With DFT (r2SCAN), we obtain for TiSi3O8 in P3m1, trigonal (biaxially strained by +4.5% in the (10-10) plane) a calculated band gap E_g of 4.1 eV.